* Au in Fm-3m, N migration by the interstitial mechanism, at the highest saddle for diffusion in three dimensions, N next to 6 Au: r²SCAN (remark: rough, from a coarse k-mesh) defect relaxation volume 12.2 Å³
* α-Al2O3 in R-3c, Ga on Al's site next to Si on Al's site, in its lowest form at each charge: DD-r²SCAN (remark: not checked against measurements) relaxation volume at charge +1, Fermi level at the top of the valence band 0.1 Å³, trace of the relaxation volume tensor for q = +1, E_F at the CBM 8.2 Å³, ∂E^f/∂ε_biax, (001) plane, tensile ε > 0, q = +1, E_F = VBM 79 meV/%, dE_f/dε for uniaxial stress ∥ [100] (ε > 0 in tension, q = +1, E_F = E_VBM, min. over orientations) 25 meV/%, formation energy change per unit tensile strain under [100] uniaxial stress, highest value over orientations, q = +1, E_F at the valence band maximum 32 meV/%
* hexagonal La2O3 in P-3m1, Hf on La's site next to Hf on La's site, in its lowest form at each charge: r²SCAN (remark: depends on the cell's size; not checked against measurements) relaxation volume at charge +2, Fermi level at the top of the valence band -5.5 Å³, trace of the relaxation volume tensor for q = +2, E_F at the CBM -4.9 Å³, ∂E^f/∂ε_biax, (001) plane, tensile ε > 0, q = +2, E_F = VBM 334 meV/%, dE_f/dε for uniaxial stress ∥ [100] (ε > 0 in tension, q = +2, E_F = E_VBM, min. over orientations) 53 meV/%, formation energy change per unit tensile strain under [100] uniaxial stress, highest value over orientations, q = +2, E_F at the valence band maximum 70 meV/%
* cubic GaAs, Ga vacancy complexed with Te substituting for As, ground-state configuration in each charge state: DD-r²SCAN relaxation volume at charge -2, Fermi level at the top of the valence band -4.3 Å³, trace of the relaxation volume tensor for q = -2, E_F at the CBM -40.8 Å³, ∂E^f/∂ε_biax, (001) plane, tensile ε > 0, q = -2, E_F = VBM 23 meV/%, dE_f/dε for uniaxial stress ∥ [110] (ε > 0 in tension, q = -2, E_F = E_VBM, min. over orientations) 5 meV/%, formation energy change per unit tensile strain under [110] uniaxial stress, highest value over orientations, q = -2, E_F at the valence band maximum 17 meV/%
* m-HfO2, W substituting for Hf complexed with C substituting for O, ground-state configuration in each charge state: HSE (remark: not checked against measurements) relaxation volume of the defect with charge 0 -0.6 Å³, strain derivative of the formation energy in charge state 0 under tensile biaxial strain in the (001) plane 23 meV/%, formation energy change per unit tensile strain under [100] uniaxial stress, defect charge 0 10 meV/%
* CoSi2 in Fm-3m, added Ar atom, on a Co site, having kicked out the Co atom: r²SCAN (remark: probably only metastable against splitting into two defects) defect relaxation volume (192-site supercell) 26.1 Å³, nearest defect atom–Si distance 2.63 Å, QTAIM charge of the Ar defect atom -0.22 e
* zinc-blende AlAs in F-43m, C on As's site next to Te on As's site, in its lowest form at each charge: DD-r²SCAN (remark: not checked against measurements) relaxation volume of the defect with charge 0 -18.0 Å³, (dE_f/dε_∥)_min over orientations, (001) biaxial strain, tension positive, q = 0 83 meV/%, largest (most positive or least negative) strain derivative of the formation energy among defect orientations, (001) biaxial tension, q = 0 96 meV/%, lowest slope of formation energy vs. tensile strain among defect orientations, uniaxial stress along [110], charge 0 33 meV/%, maximum ∂E_form/∂ε over orientations, uniaxial tension along [110] with lateral relaxation, charge state 0 48 meV/%
* c-Si, Cl at an interstitial site complexed with Te on a lattice site, ground-state configuration in each charge state: DD-r²SCAN relaxation volume at charge +1, Fermi level at the top of the valence band 31.8 Å³, trace of the relaxation volume tensor for q = +1, E_F at the CBM 29.1 Å³, lower bound over defect orientations of the formation energy change per unit tensile biaxial strain in the (001) plane, charge +1, Fermi level at VBM -273 meV/%, biaxial strain coefficient of the defect formation energy ((001) plane, tensile positive), highest value over all orientations, charge state +1, Fermi energy at the valence-band edge -228 meV/%, dE_f/dε for uniaxial stress ∥ [110] (ε > 0 in tension, q = +1, E_F = E_VBM, min. over orientations) -228 meV/%, formation energy change per unit tensile strain under [110] uniaxial stress, highest value over orientations, q = +1, E_F at the valence band maximum -27 meV/%
* wurtzite AlN, S substituting for N complexed with Mg substituting for Al, ground-state configuration in each charge state: r²SCAN (remark: not checked against measurements) relaxation volume at charge +1, Fermi level at the top of the valence band 16.4 Å³, trace of the relaxation volume tensor for q = +1, E_F at the CBM 23.2 Å³, ∂E^f/∂ε_biax, (001) plane, tensile ε > 0, q = +1, E_F = VBM -289 meV/%, dE_f/dε for uniaxial stress ∥ [100] (ε > 0 in tension, q = +1, E_F = E_VBM, min. over orientations) -120 meV/%, formation energy change per unit tensile strain under [100] uniaxial stress, highest value over orientations, q = +1, E_F at the valence band maximum -94 meV/%
* bcc W, Nb-vacancy complex, ground-state configuration along the migration path: RPBE (remark: the same calculation in PBEsol missed its lab check) defect relaxation volume -3.6 Å³
* monoclinic Ga2O3, N substituting for O complexed with Ge substituting for Ga, ground-state configuration in each charge state: r²SCAN (remark: the pair may not be bound; not checked against measurements) relaxation volume at charge +2, Fermi level at the top of the valence band 1.8 Å³, trace of the relaxation volume tensor for q = +2, E_F at the CBM 16.2 Å³, ∂E^f/∂ε_biax, (001) plane, tensile ε > 0, q = +2, E_F = VBM -148 meV/%, ∂E_form/∂ε for [100] uniaxial loading with free lateral relaxation, tensile strain positive, charge +2, Fermi energy at the VBM -82 meV/%
* wurtzite GaN in P63mc, P on N's site next to interstitial Ga, in its lowest form at each charge: r²SCAN (remark: not checked against measurements) relaxation volume at charge +3, Fermi level at the top of the valence band 29.5 Å³, trace of the relaxation volume tensor for q = +3, E_F at the CBM 46.7 Å³, ∂E^f/∂ε_biax, (001) plane, tensile ε > 0, q = +3, E_F = VBM -626 meV/%, dE_f/dε for uniaxial stress ∥ [100] (ε > 0 in tension, q = +3, E_F = E_VBM, min. over orientations) -225 meV/%, formation energy change per unit tensile strain under [100] uniaxial stress, highest value over orientations, q = +3, E_F at the valence band maximum -204 meV/%
* zinc-blende InP in F-43m, S on P's site, in its lowest form at each charge: HSE relaxation volume at charge +1, Fermi level at the top of the valence band 2.6 Å³, trace of the relaxation volume tensor for q = +1, E_F at the CBM 16.8 Å³, ∂E^f/∂ε_biax, (001) plane, tensile ε > 0, q = +1, E_F = VBM -11 meV/%, ∂E_form/∂ε for [110] uniaxial loading with free lateral relaxation, tensile strain positive, charge +1, Fermi energy at the VBM -5 meV/%
* ordered Hf0.5Zr0.5O2 in Pc, O self-interstitial complexed with Ta substituting for Hf, ordered alloy, ground-state structure in each charge state: r²SCAN (remark: not checked against measurements) relaxation volume at charge +1, Fermi level at the top of the valence band 2.9 Å³, trace of the relaxation volume tensor for q = +1, E_F at the CBM 5.0 Å³, ∂E^f/∂ε_biax, (001) plane, tensile ε > 0, q = +1, E_F = VBM 30 meV/%, ∂E_form/∂ε for [100] uniaxial loading with free lateral relaxation, tensile strain positive, charge +1, Fermi energy at the VBM -27 meV/%
* β-Si3N4, Ti substituting for Si complexed with a Si-on-N antisite, ground-state configuration in each charge state: DD-r²SCAN (remark: not checked against measurements) relaxation volume of the defect with charge 0 5.2 Å³
* cubic diamond (C), S-vacancy complex, ground-state configuration in each charge state: HSE relaxation volume at charge -2, Fermi level at the top of the valence band 4.3 Å³, trace of the relaxation volume tensor for q = -2, E_F at the CBM 2.6 Å³, ∂E^f/∂ε_biax, (001) plane, tensile ε > 0, q = -2, E_F = VBM -225 meV/%, dE_f/dε for uniaxial stress ∥ [110] (ε > 0 in tension, q = -2, E_F = E_VBM, min. over orientations) -196 meV/%, formation energy change per unit tensile strain under [110] uniaxial stress, highest value over orientations, q = -2, E_F at the valence band maximum -27 meV/%
* zincblende GaP, Nb substituting for Ga, ground-state configuration in each charge state: r²SCAN (remark: the spin is unsure; not checked against measurements) relaxation volume at charge -1, Fermi level at the top of the valence band 6.3 Å³, trace of the relaxation volume tensor for q = -1, E_F at the CBM 9.3 Å³, lower bound over defect orientations of the formation energy change per unit tensile biaxial strain in the (001) plane, charge -1, Fermi level at VBM -56 meV/%, biaxial strain coefficient of the defect formation energy ((001) plane, tensile positive), highest value over all orientations, charge state -1, Fermi energy at the valence-band edge -6 meV/%, dE_f/dε for uniaxial stress ∥ [110] (ε > 0 in tension, q = -1, E_F = E_VBM, min. over orientations) -27 meV/%, formation energy change per unit tensile strain under [110] uniaxial stress, highest value over orientations, q = -1, E_F at the valence band maximum -3 meV/%
* 4H-SiC in P63mc, Cl substituting for C complexed with B substituting for C, ground-state configuration in each charge state: r²SCAN (remark: not checked against measurements) relaxation volume at charge +2, Fermi level at the top of the valence band 15.4 Å³, trace of the relaxation volume tensor for q = +2, E_F at the CBM 16.1 Å³, ∂E^f/∂ε_biax, (001) plane, tensile ε > 0, q = +2, E_F = VBM -484 meV/%, dE_f/dε for uniaxial stress ∥ [100] (ε > 0 in tension, q = +2, E_F = E_VBM, min. over orientations) -194 meV/%, formation energy change per unit tensile strain under [100] uniaxial stress, highest value over orientations, q = +2, E_F at the valence band maximum -192 meV/%
* VSi2 in P6222, Br interstitial migration, minimum-energy state with Br replacing and expelling an Si atom, at the highest saddle for diffusion within the (001) plane, 3 V and 2 Si around Br, displaced host Si: r²SCAN (remark: rough, from a coarse k-mesh) defect relaxation volume 34.9 Å³
* wurtzite ZnO, H at an interstitial site complexed with Ag substituting for Zn, ground-state configuration in each charge state: HSE (remark: not checked against measurements) relaxation volume at charge +1, Fermi level at the top of the valence band 13.3 Å³, trace of the relaxation volume tensor for q = +1, E_F at the CBM 15.8 Å³, ∂E^f/∂ε_biax, (001) plane, tensile ε > 0, q = +1, E_F = VBM -228 meV/%, dE_f/dε for uniaxial stress ∥ [100] (ε > 0 in tension, q = +1, E_F = E_VBM, min. over orientations) -81 meV/%, formation energy change per unit tensile strain under [100] uniaxial stress, highest value over orientations, q = +1, E_F at the valence band maximum -56 meV/%
* zinc-blende GaSb in F-43m, vacancy of Ga next to interstitial H, in its lowest form at each charge: HSE (remark: not checked against measurements) relaxation volume at charge -1, Fermi level at the top of the valence band -11.9 Å³, trace of the relaxation volume tensor for q = -1, E_F at the CBM -36.4 Å³, lower bound over defect orientations of the formation energy change per unit tensile biaxial strain in the (001) plane, charge -1, Fermi level at VBM 21 meV/%, biaxial strain coefficient of the defect formation energy ((001) plane, tensile positive), highest value over all orientations, charge state -1, Fermi energy at the valence-band edge 59 meV/%, dE_f/dε for uniaxial stress ∥ [110] (ε > 0 in tension, q = -1, E_F = E_VBM, min. over orientations) -4 meV/%, formation energy change per unit tensile strain under [110] uniaxial stress, highest value over orientations, q = -1, E_F at the valence band maximum 48 meV/%
* rutile GeO2, Ga substituting for Ge complexed with Al substituting for Ge, ground-state configuration in each charge state: HSE (remark: not checked against measurements) relaxation volume of the defect with charge 0 4.1 Å³
* ZrSiO4 in I41/amd, interstitial Pt, in the lowest form on its migration path: r²SCAN (remark: a rival form or path lies close; not checked against measurements) relaxation volume of the defect with charge 0 11.9 Å³
* HfSiO4 in I41/amd, N on O's site next to Ti on Hf's site, in its lowest form at each charge: HSE (remark: not checked against measurements) relaxation volume at charge -1, Fermi level at the top of the valence band -2.4 Å³, trace of the relaxation volume tensor for q = -1, E_F at the CBM -6.3 Å³, ∂E^f/∂ε_biax, (001) plane, tensile ε > 0, q = -1, E_F = VBM 92 meV/%, dE_f/dε for uniaxial stress ∥ [100] (ε > 0 in tension, q = -1, E_F = E_VBM, min. over orientations) 37 meV/%, formation energy change per unit tensile strain under [100] uniaxial stress, highest value over orientations, q = -1, E_F at the valence band maximum 51 meV/%